Computed values

DFT (PBEsol) run on Hf2GeN (P6_3/mmc, no. 194) finished: lowest optical phonon frequency at Γ (imaginary shown as negative) = 63.49 1/cm
r2SCAN meta-GGA run on CdZnGe2Bi4 (I-4), -3% biaxial strain in the (001) plane finished: lowest optical phonon frequency at Γ (imaginary shown as negative) = 21.15 1/cm
CAM-B3LYP run on SnSi3Ge6 (Cm, no. 8), +3.38% [010]/[100] shear strain finished: lowest optical phonon frequency at Γ (imaginary shown as negative) = 79.97 1/cm
PET-OMAD-S+D3(BJ) (machine-learned potential) run on YCuSrSe3 (P2_1/m, no. 11) finished: lowest optical phonon frequency at Γ (imaginary shown as negative) = 49.62 1/cm, directionally averaged lattice thermal conductivity κL at room temperature = 2.802 W/(m·K), average κL at room temperature (isotopically pure) = 2.828 W/(m·K)